Simulation summary

crystal, theory, smallest bond length between N of the adsorbate and Cu of the surface [angstrom], N–H bond distance in the adsorbate [angstrom], intra-adsorbate N–N bond length [angstrom]
N2H4/Cu(111), rev-vdW-DF2, 2.09, 1.03, 1.47